Simulation summary

Within GGA-PBE, cubic aluminium nitride (F-43m, #216) is found to have a D_calc of 3.190 g/cc, a mean nearest-neighbour distance of 1.906 Å, a lattice parameter a of 4.403 Å and a ⟨d_NN⟩ (Al site, 4-fold coordination) of 1.906 Å. Experiment gives it a = 4.38 Å (zincblende, 298 K). Experiment gives AlN (hexagonal, P63mc) a density of 3.26 g/cm³ (theoretical).
Mn3ZnO4 (R-3m) was studied in GGA-PBEsol, where its D_calc equals 5.962 g/cc, its mean nearest-neighbour distance equals 2.167 Å, its lattice parameter a equals 3.073 Å, its length of lattice vector c equals 30.06 Å and its ⟨d_NN⟩ (Zn site, 6-fold coordination) equals 2.153 Å.
Within GGA-PBEsol, HfVS4 (Pc) is found to have a D_calc of 5.662 g/cc, a mean nearest-neighbour distance of 2.396 Å, a lattice parameter a of 5.854 Å, a cell length b of 6.109 Å, a length of lattice vector c of 5.867 Å and a cell angle beta (conventional cell) of 90.64 °.
InGaAl2P4 (P3m1, #156) (P3m1 site ordering, fraction of unlike pairs = 30%) was studied in GGA-PBEsol, where its D_calc equals 3.493 g/cc, its mean nearest-neighbour distance equals 2.385 Å, its lattice parameter a equals 3.921 Å and its length of lattice vector c equals 25.87 Å.